Computed values

Formula	Space group	System	Functional	Remark	Result
GaN (gallium nitride)	-	B_Ga-Be_Ga pair, charge 0, spin 1/2, about Cs symmetry, nucleus: N with 1 B at 1.60 Å and 2 Ga at 2.01 Å, with the most spin	HSE06	-	nitrogen-14 hyperfine interaction tensor eigenvalue closest to zero -4.46 MHz; principal component of A(¹⁴N) with the second-largest magnitude -5.37 MHz; largest-magnitude principal value of the ¹⁴N hyperfine tensor 109 MHz; core-polarization contribution to the ¹⁴N isotropic hyperfine coupling constant -38.9 MHz
sapphire (alumina)	-	Ge_Al-La_Al pair, charge +2, spin 1/2, about C1 symmetry, nucleus: O with 3 Al at 1.87 to 1.94 Å, 1 O at 2.09 Å and 1 La at 2.21 Å, 2.09 Å from the atom with the most spin	DD-PBE0 on HSE06 geometries	-	¹⁷O isotropic hyperfine coupling constant -82.5 MHz; anisotropic part b of the ¹⁷O hyperfine interaction (A∥ = a_iso + 2b) -60.9 MHz; e²qQ/h for ¹⁷O -5.34 MHz; net unpaired spin inside the atomic Voronoi polyhedron 0.351 electrons
amorphous multicomponent oxide with In, Ga and Zn cations in a mole ratio of 1:2:1	-	O atom (bonded to 1 In, 1 Ga and 1 Zn at 1.83 to 2.08 Å), melt-quench model no. 6, without defects	HSE06 on r²SCAN geometries	such values missed their lab check; a learned potential made the glass	NQCC C_Q for ¹⁷O 6.41 MHz
Ge (germanium)	Fd3̄m	Pd_i at the 90° Shockley partial, Burgers vector 1/6⟨112⟩, line along ⟨110⟩, glide plane (111), core structure: glide set, with the double-period reconstruction, one defect per 16.1 Å of line	HSE06 on r²SCAN geometries	the same calculation in r2SCAN missed its lab check in Si; an electronic state is unsure	Eb to the dislocation (Eb > 0 attractive), EF − E_VBM = 0.04 eV 0.84 eV; Eb to the dislocation (Eb > 0 attractive), EF − E_VBM = 0.61 eV 0.84 eV
gas-phase silylation Ti(CH3)2Cp2 + Si2H6 → Ti(SiH3)(CH3)Cp2 + SiH3CH3	-	-	transition-state theory with Eckart tunneling on ωB97M-V//ωB97X-D3(BJ)	not checked against measurements; part of the path wasn't followed, so the barrier may be higher	log10 of the bimolecular rate constant in cm³/(molecule·s) at 100 °C (high-pressure limit) -42.0; log10 of the bimolecular rate constant in cm³/(molecule·s) at 200 °C (high-pressure limit) -36.3; log10 of the bimolecular rate constant in cm³/(molecule·s) at 300 °C (high-pressure limit) -32.5; log10 of the bimolecular rate constant in cm³/(molecule·s) at 400 °C (high-pressure limit) -29.9
single nickel atom on the (110) face of copper	-	-	r²SCAN+rVV10	this method missed its lab check on metal adatoms	adatom binding energy relative to the free atom (negative = bound) -3.804 eV
F interstitial in an amorphous Ga-Zn mixed oxide (Ga:Zn = 2:1 by moles of metal)	-	at a site where it rests at charge -1 as a fluoride ion, with F bonded to Zn at 2.05 Å, Zn at 2.09 Å, Zn at 2.29 Å, Zn at 2.33 Å, Fermi level at the conduction band minimum, against ½F2	HSE06 (relaxed in HSE06)	a learned potential made the glass; not checked against measurements; one site in one model; includes a lasting rearrangement of the glass	formation energy at charge -1 -3.79 eV
monoclinic gallium oxide	-	Ca_Ga-In_Ga pair, charge 0, spin 1/2, on the Ga site with 6 O at a mean 2.00 Å and the Ga site with 6 O at a mean 2.00 Å, about C1 symmetry, nucleus: O with 2 Ga at 1.90 to 2.06 Å and 1 Ca at 2.32 Å, with the most spin	HSE06	-	¹⁷O isotropic hyperfine coupling constant -54.9 MHz; anisotropic part b of the ¹⁷O hyperfine interaction (A∥ = a_iso + 2b) -126 MHz; e²qQ/h for ¹⁷O -14.2 MHz; asymmetry parameter η 0.58; net unpaired spin inside the atomic Voronoi polyhedron 0.851 electrons; PAW-sphere s spin population of the atom 0.013 electrons
interphase-boundary diffusion of S along coincidence-matched Cu(111)/Ta-terminated WC-prototype TaN(0001)	-	domain-matched at 4:3 surface unit cells, 30° twist, TaN carrying strains of -0.6% and -0.6%	PBEsol	the same calculation in r2SCAN missed its lab check; an idealized interface; may depend on the cell's width	migration energy of the S–vacancy pair on Cu sites along [1̄01] 0.67 eV; migration energy of the S–vacancy pair on Cu sites along [12̄1] 0.67 eV
ZrN	Fm-3m	Ga migration by the interstitial mechanism	r2SCAN	not checked against measurements	3D migration barrier 3.08 eV; formation energy of the highest transition state for Ga migration, referenced to bulk Ga 11.15 eV; E_int − E_min, with E_int for the true interstitial and E_min for the lowest-energy form, on a host site 2.24 eV; migration barrier for purely interstitial diffusion, without occupying a host lattice site 0.84 eV
rutile tin dioxide	-	Ga_Sn-In_Sn pair, charge -1, spin 1/2, about Cs symmetry, nucleus: Sn with 6 O at 2.06 to 2.08 Å, 4.79 Å from the atom with the most spin, mean of 2 alike	PBEsol on HSE06 geometries	the isotropic part lacks core polarization	a_iso(¹¹⁹Sn) 19.4 MHz; anisotropic ¹¹⁹Sn hyperfine coupling constant b (A∥ = a + 2b) -0.40 MHz
InP (indium phosphide)	-	Re_In, spin magnetic moments of 2 and 1 μB in charge states +2 and +1, respectively	r2SCAN	-	ΔQ in the one-dimensional configuration coordinate diagram (+2/+1) 1.35 amu^½ Å; largest atom displacement on changing charge state, +2/+1 0.04 Å
hexagonal lanthanum oxide	P3̄m1	Zr_La-Hᵢ pair, charge +1, spin 1/2, about C1 symmetry, nucleus: La with 7 O at 2.34 to 2.84 Å, 4.78 Å from the atom with the most spin	HSE06	hardly checked against measurements for such a metal; this charge is never the stable one; the isotropic part lacks core polarization	smallest-magnitude principal value of the ¹³⁹La hyperfine tensor 40.9 MHz; intermediate-magnitude principal value of the HFC tensor A(¹³⁹La) 42.6 MHz; largest-magnitude principal value of the ¹³⁹La hyperfine tensor 43.9 MHz
a-In-Ga-O (cation ratio In:Ga = 1:1)	-	H atom (neighbours In at 1.80 Å (which has 4 O); nearest O at 2.64 and 2.75 Å) at an O vacancy with one H 2.6 Å away (charge -1; as H on metal; the missing O was bonded to 2 In and 1 Ga; the metals nearest to the vacant site are Ga at 1.6 Å, In at 1.9 Å, In at 2.0 Å, Ga at 3.6 Å and In at 3.7 Å)	r2SCAN	such values missed their lab check, which had only other elements; a learned potential made the glass; metals trap two of the electrons, and in HSE06 such forms are almost never as stable as charge +1	NQCC C_Q for ²H 0.047 MHz; electric field gradient asymmetry parameter 0.01
gas-phase ion-pair dissociation e⁻ + SbCl₂(NiPr₂) → SbCl(NiPr₂)⁺ + Cl⁻ + e⁻	-	-	B2GP-PLYP-D3(BJ)//ωB97X-D3(BJ)	not checked against measurements	thermodynamic energy threshold E_thr at 0 K 6.44 eV
H_i in the interfacial region of Si₂N₂O on Si(001)	-	1.0 Å into Si, measured from interface 1, 1 Si bonds (q = +1), 1 Si bonds (q = -1)	HSE06	one site in one model; one charge is only metastable; includes a wider rearrangement of the stack; this method missed its lab check	thermodynamic charge-state transition energy (+1/0) from the top of the silicon valence band 3.23 eV; EC − Et (+1/0, Si) -2.10 eV; (+1/0) charge transition level above the a-Si₂N₂O VBM 4.73 eV; Ec − E(+1/0), amorphous Si₂N₂O 0.28 eV
monoclinic zirconia	P2₁/c	Ba_Zr, spin magnetic moments of 2 and 1 μB in charge states +2 and +1, respectively	HISS	the same atoms are lower as another defect; such values missed their lab check	effective vibrational quantum ħΩ at charge +2 along the generalized coordinate Q between charge states +2 and +1 33 meV; relaxation energy in charge state +1, from the equilibrium geometry of charge state +2 1.56 eV; S (q = +1, from the q = +2 geometry) 38; effective vibrational quantum ħΩ at charge +1 along the generalized coordinate Q between charge states +2 and +1 37 meV; emission linewidth at 0 K for electron capture by the +2 charge state 0.62 eV
F-43m phase of BP with Be-for-B substitution at 6.25% of the B positions (doping level 2.7×10²¹ cm⁻³)	-	neutral dopants in a periodic supercell, undoped r2SCAN lattice parameters, without SOC	r2SCAN	not checked against measurements	Fermi level position below the VBM in a rigid-band model of the undoped host with the same number of holes 0.552 eV; rigid-band density of states at the Fermi level of the undoped host at the same hole concentration 7.8e+21 per eV per cm³
AlN (aluminum nitride)	-	Ti_Al-Y_Al pair, charge -1, spin 1, about Cs symmetry, nucleus: Al with 4 N at 1.81 to 1.92 Å, 3.32 Å from the atom with the most spin, mean of 2 alike	r²SCAN on HSE06 geometries	the isotropic part lacks core polarization	isotropic ²⁷Al HFCC 10.1 MHz; b(²⁷Al) = (A∥ − A_iso)/2 0.65 MHz
amorphous multicomponent oxide with In, Ga and Zn cations in a mole ratio of 4:1:1	-	Zn atom (bonded to 5 O; to 4 O without the defect; 3.96 Å from the defect) at an O vacancy (charge +2; the missing O was bonded to 3 In; nearest metals In at 2.3 Å, In at 2.5 Å, In at 2.8 Å, In at 3.0 Å and In at 3.1 Å)	r2SCAN	not checked against measurements; a learned potential made the glass; without the cell's charged background, about 0.2 eV higher per unit of positive charge; with the core hole its sign may differ	Zn 1s BE shift (initial state only) vs. mean Zn BE of the defect-free film 0.04 eV; initial-state Zn 1s core-level shift (CLS) from the same atom's binding energy in the pristine structure -0.02 eV
BN (boron nitride)	F4̄3m	Kᵢ, under the most favourable growth conditions for the dopant, Δμ_K = 0 eV relative to the elemental phase	r²SCAN with HSE06 band edges	a lower state may be missing; not converged with the cell's size; not checked against measurements	formation energy at the VBM for charge state +1 20.18 eV; defect formation energy at mid-gap 23.07 eV
fcc Ir Σ9 (114)[11̄0] symmetrical tilt grain boundary with Sn impurity	-	solute concentration at the boundary of 1 atom/1.25 nm²	RPBE	only its sign in r2SCAN was checked against measurements; the parted cell's thin grains changed as it relaxed	effect of solute on work of separation, per solute atom, Rice-Wang (positive = cohesion-enhancing, negative = embrittling), without solute rearrangement to other surface sites -1.29 eV
WSe₂ (tungsten diselenide)	-	struck Se lattice atom, 2H, struck atom bonded to 3 W, 168-atom supercell, T = 0 K, r2SCAN+rVV10 lattice, kick direction near 3° off [112̄0], 47° from pointing at a bonded neighbour, straight-line path 0.2 Å from the Se atom 3.3 Å in front, one run after a 29.7 eV kick	r2SCAN	not checked against measurements	trajectory maximum of E_pot − E_pot(perfect crystal) 23.49 eV
bare Rh(111)	-	ordered monolayer of the phosphonic acid C6H2F5O3P (R-PO(OH)2 → RPO3H* + ½ H2, R = pentafluorophenyl), 2.68 molecules per nm², 1 per cell	BEEF-vdW on rev-vdW-DF2 geometries	this kind of calculation missed its lab check; such changes were mostly too negative	work function change upon coating -0.28 eV